First-principles data

r2SCAN predicts that Pt3Zn2O8 in C2/m has an average bond length from Pt to its 6 closest atoms of 2.027 Å.